Calculated properties

Sc₃Bi₂Se (Immm); r2SCAN; spin polarisation of the current, negative for the minority spin 0.00 %; lowest plasma frequency of any direction 2.79 eV; highest plasma frequency of any direction 3.53 eV; resistivity times mean free path 23.5 10⁻¹⁶ Ω m²; resistivity times mean free path, along the best axis 18.8 10⁻¹⁶ Ω m²; resistivity times mean free path, along the worst axis 30.6 10⁻¹⁶ Ω m²
cubic perovskite BaBiO₃; r2SCAN; spin polarisation of the current, negative for the minority spin 0.00 %; lowest plasma frequency of any direction 4.06 eV; highest plasma frequency of any direction 4.06 eV; resistivity times mean free path 26.1 10⁻¹⁶ Ω m²; resistivity times mean free path, along the best axis 26.1 10⁻¹⁶ Ω m²; resistivity times mean free path, along the worst axis 26.1 10⁻¹⁶ Ω m²
PdSnAs (P2₁/c); r²SCAN+rVV10; spin polarisation of the current, negative for the minority spin 0.00 %; root-mean-square Fermi velocity 5.94 10⁵ m/s; lowest plasma frequency of any direction 2.25 eV; resistivity times mean free path 42.6 10⁻¹⁶ Ω m²; resistivity times mean free path, along the best axis 27.0 10⁻¹⁶ Ω m²; resistivity times mean free path, along the worst axis 61.1 10⁻¹⁶ Ω m²
Y₂Ge₅ (Pmmn); r2SCAN; spin polarisation of the current, negative for the minority spin 0.00 %; lowest plasma frequency of any direction 1.59 eV; highest plasma frequency of any direction 6.05 eV; resistivity times mean free path 17.0 10⁻¹⁶ Ω m²; resistivity times mean free path, along the best axis 11.3 10⁻¹⁶ Ω m²; resistivity times mean free path, along the worst axis 106.2 10⁻¹⁶ Ω m²
TiCu₂P (I4₁/amd); r2SCAN; spin polarisation of the current, negative for the minority spin 0.00 %; lowest plasma frequency of any direction 2.71 eV; highest plasma frequency of any direction 3.31 eV; resistivity times mean free path 17.6 10⁻¹⁶ Ω m²; resistivity times mean free path, along the best axis 15.5 10⁻¹⁶ Ω m²; resistivity times mean free path, along the worst axis 24.0 10⁻¹⁶ Ω m²
Sn3Te4 (R-3m); r²SCAN+rVV10; spin polarisation of the current, negative for the minority spin 0.00 %; root-mean-square Fermi velocity 4.77 10⁵ m/s; lowest plasma frequency of any direction 2.93 eV; resistivity times mean free path 23.9 10⁻¹⁶ Ω m²; resistivity times mean free path, along the best axis 22.9 10⁻¹⁶ Ω m²; resistivity times mean free path, along the worst axis 26.4 10⁻¹⁶ Ω m²
ZrSi2 (Fddd); r2SCAN; spin polarisation of the current, negative for the minority spin 0.00 %; lowest plasma frequency of any direction 5.29 eV; highest plasma frequency of any direction 5.87 eV; resistivity times mean free path 13.1 10⁻¹⁶ Ω m²; resistivity times mean free path, along the best axis 11.3 10⁻¹⁶ Ω m²; resistivity times mean free path, along the worst axis 15.2 10⁻¹⁶ Ω m²
Cr5B3 (I4/mcm); r2SCAN; spin polarisation of the current, negative for the minority spin 0.00 %; lowest plasma frequency of any direction 4.19 eV; highest plasma frequency of any direction 4.76 eV; resistivity times mean free path 8.3 10⁻¹⁶ Ω m²; resistivity times mean free path, along the best axis 7.4 10⁻¹⁶ Ω m²; resistivity times mean free path, along the worst axis 8.9 10⁻¹⁶ Ω m²
Co₃GaGe₂ (P6/mmm); r2SCAN; spin polarisation of the current, negative for the minority spin 0.00 %; lowest plasma frequency of any direction 2.10 eV; highest plasma frequency of any direction 4.66 eV; resistivity times mean free path 21.3 10⁻¹⁶ Ω m²; resistivity times mean free path, along the best axis 11.0 10⁻¹⁶ Ω m²; resistivity times mean free path, along the worst axis 39.8 10⁻¹⁶ Ω m²
MgCu₂ (Fd3̄m); r²SCAN+rVV10; spin polarisation of the current, negative for the minority spin 0.00 %; root-mean-square Fermi velocity 9.35 10⁵ m/s; lowest plasma frequency of any direction 7.86 eV; resistivity times mean free path 7.9 10⁻¹⁶ Ω m²; resistivity times mean free path, along the best axis 7.9 10⁻¹⁶ Ω m²; resistivity times mean free path, along the worst axis 7.9 10⁻¹⁶ Ω m²
TiV3N4 (Pm-3m); r2SCAN; spin polarisation of the current, negative for the minority spin 0.00 %; lowest plasma frequency of any direction 2.42 eV; highest plasma frequency of any direction 2.42 eV; resistivity times mean free path 19.0 10⁻¹⁶ Ω m²; resistivity times mean free path, along the best axis 19.0 10⁻¹⁶ Ω m²; resistivity times mean free path, along the worst axis 19.0 10⁻¹⁶ Ω m²
Y₃C₅ (P4/mmm); r2SCAN; spin polarisation of the current, negative for the minority spin 0.00 %; lowest plasma frequency of any direction 1.61 eV; highest plasma frequency of any direction 3.04 eV; resistivity times mean free path 37.4 10⁻¹⁶ Ω m²; resistivity times mean free path, along the best axis 28.8 10⁻¹⁶ Ω m²; resistivity times mean free path, along the worst axis 92.7 10⁻¹⁶ Ω m²
Mo₃Ni (Pm3̄n); r2SCAN; spin polarisation of the current, negative for the minority spin 0.00 %; lowest plasma frequency of any direction 4.92 eV; highest plasma frequency of any direction 4.92 eV; resistivity times mean free path 8.4 10⁻¹⁶ Ω m²; resistivity times mean free path, along the best axis 8.4 10⁻¹⁶ Ω m²; resistivity times mean free path, along the worst axis 8.4 10⁻¹⁶ Ω m²
CaAgSn (P-6m2); r2SCAN; spin polarisation of the current, negative for the minority spin 0.00 %; lowest plasma frequency of any direction 1.75 eV; highest plasma frequency of any direction 3.48 eV; resistivity times mean free path 36.0 10⁻¹⁶ Ω m²; resistivity times mean free path, along the best axis 27.6 10⁻¹⁶ Ω m²; resistivity times mean free path, along the worst axis 90.9 10⁻¹⁶ Ω m²
BaZnSi (P6₃/mmc); r2SCAN; spin polarisation of the current, negative for the minority spin 0.00 %; lowest plasma frequency of any direction 1.20 eV; highest plasma frequency of any direction 2.31 eV; resistivity times mean free path 58.4 10⁻¹⁶ Ω m²; resistivity times mean free path, along the best axis 45.3 10⁻¹⁶ Ω m²; resistivity times mean free path, along the worst axis 138.2 10⁻¹⁶ Ω m²
Ca₃Al (Pnma); r2SCAN; spin polarisation of the current, negative for the minority spin 65 %; lowest plasma frequency of any direction 1.14 eV; highest plasma frequency of any direction 1.42 eV; resistivity times mean free path 85.6 10⁻¹⁶ Ω m²; resistivity times mean free path, along the best axis 75.7 10⁻¹⁶ Ω m²; resistivity times mean free path, along the worst axis 100.1 10⁻¹⁶ Ω m²